DFT results

crystal & space group & functional & remark & energy relative to the composition-weighted average of Mg$_{4}$Sb$_{2}$N and Mg$_{4}$As$_{2}$N in their I4/mmm forms [meV per atom] \\
\hline
As$_{3}$Mg$_{8}$N$_{2}$Sb & Amm2 & r2SCAN+D4 & doubtful: it includes the strain energy of another functional's geometry & 8.218 \\